{"compound": "delta-AlLiO2 (110) surface", "system": "film thickness 8.2 Å", "method": "DFT-HSE06", "electron affinity [eV]": 1.57}
{"compound": "manganese telluride (MnTe2)", "space_group": "P-3m1, #164", "system": "ultrathin sheet, thickness 1 layer", "method": "rVV10", "heat of formation [eV atom⁻¹]": -0.05}
{"compound": "Cs-Rb-Ca-Bi compound CsRbCa2Bi2", "space_group": "P4mm, #99", "system": "neutral bismuth vacancy (site 1 of 2), 24 atoms per supercell, pure elements as reference", "method": "DFT-r2SCAN", "E_form [eV]": 3.85}
{"compound": "rubidium lithium arsenide (Rb2LiAs)", "space_group": "Cmcm, #63", "system": "(010) slab, film thickness 8.2 Å", "method": "DFT-HSE06", "calculated smallest valence-to-conduction band gap at the same k-point [eV]": 0.252}
{"compound": "Zr-Nb-Rh compound Zr2NbRh", "space_group": "P4/mmm, #123", "system": "(110) slab, film thickness 9.3 Å", "method": "DFT-PBEsol", "average DOS within approximately ±0.2 eV of the Fermi level [states/eV per atom]": 1.086}
{"compound": "hafnium cobalt silicide (HfCoSi)", "space_group": "P4/nmm, #129", "system": "(100) slab, film thickness 5.5 Å", "method": "DFT (LDA)", "remark": "doubtful: it includes the strain energy of another functional's geometry", "surface energy per unit area [J m⁻²]": 2.99}
{"compound": "MgLa2O4", "space_group": "Cmce", "system": "(110) surface, 5.0 Å film", "method": "LAK", "remark": "doubtful: it includes the strain energy of another functional's geometry", "surface energy per unit area [J m⁻²]": 1.24}
{"compound": "barium cobalt boride (BaCo2B2)", "space_group": "I4/mmm, #139", "system": "(101) slab, film thickness 13.7 Å", "method": "DFT (LDA)", "work function [eV]": 4.09}
{"compound": "zirconium tin selenide (ZrSnSe4)", "space_group": "Cmc21, #36", "method": "rVV10", "remark": "doubtful", "conduction-band effective mass [mₑ]": 0.40}
{"compound": "scandium silver zirconium selenide (ScAgZrSe4)", "space_group": "Imma, #74", "system": "neutral zirconium vacancy, 28 atoms per supercell, pure elements as reference", "method": "r2SCAN+D3(BJ)-ATM", "E_form [eV]": 7.72}
{"compound": "ordered PtS1.25Te0.75", "space_group": "Pm, #6", "system": "neutral sulfur vacancy (site 5 of 5), 24 atoms per supercell, pure elements as reference", "method": "rVV10", "E_form [eV]": 1.80}
{"compound": "La2RhAu3Zn4", "space_group": "P-4m2", "method": "HISS", "average DOS within approximately ±0.4 eV of the Fermi level [states/eV per atom]": 0.449}
{"compound": "PdPtGe", "space_group": "P63mc", "method": "PBEsol+DMFT", "highest long-lived on-site d-electron moment in the paramagnetic (PM) phase [μB]": 0.000, "maximum instantaneous local moment of a d shell [μB]": 0.738, "quasiparticle mass renormalization": 1.015}
{"compound": "rhombohedral Bi2Te3", "space_group": "R-3m", "system": "Se substituting for Bi, 25% Se", "method": "DFT-HSE06", "calculated electronic gap between occupied and empty levels [eV]": 0.000}
{"compound": "palladium chloride (PdCl2)", "system": "neutral palladium-on-chlorine antisite in a sheet, 36-atom simulation cell", "method": "DFT-PBEsol", "remark": "doubtful", "ionization energy [eV]": 5.97}
{"compound": "zeta′-SnAu5", "system": "calcium dopant on a tin site, 1 out of 4", "method": "r2SCAN+SOC", "average DOS within approximately ±0.4 eV of the Fermi level [states/eV per atom]": 0.280}